First-principles data

- KCo2ScF8 (space group C2/m): r2SCAN+U hole effective mass along the b axis 14 m_0
- Tl2Ba3PuO9 (space group P-3m1): r2SCAN hole effective mass mh* in the (001) plane 3.7 m_0